First-principles data

When Pb4V2O4(Se2O5)(SeO3)4 (Fdd2, #43) (geometry: r2SCAN) is calculated with hybrid DFT (HSE06), the calculated lowest direct bandgap is 3.61 eV. We ran B3LYP on NaSmP2S6 (P2_1/c, #14) (geometry: r2SCAN) (remark: 4f levels left out) and found that its calculated lowest direct bandgap is 4.27 eV. When α-Zn3P2 (P42/nmc) (on the r2SCAN structure) is calculated with hybrid DFT (HSE06), the calculated lowest direct bandgap is 1.20 eV. Experimentally, it has a band gap of 1.5 eV. We ran QSGW with the vertex on rhombohedral cesium germanium trichloride (cell and ions relaxed in r2SCAN+rVV10) and found that its calculated lowest direct bandgap is 3.64 eV.